Formula, Symmetry, Case, Functional, Remark, Result
CsCdBiBr6, P312, "In substituting for Cd, 1 in 6", r²SCAN, -, total magnetic moment per cell 1 μ_B; largest single-site spin moment (m_max) 0.405 μ_B
orthorhombic TiSnS4, Imma, -, revTPSS, doubtful: it includes the strain energy of another functional's geometry, heat of formation -0.83 eV per atom